## Ga5AlP5As (Cm)
r²SCAN results
hole mass (harmonic mean over directions): 0.254 m_e

## CaCdF4 (R-3m), +2.25% biaxial strain in the (10-10) plane, other dimensions held
LDA results
remark: doubtful
hole mass (harmonic mean over directions): 3.646 m_e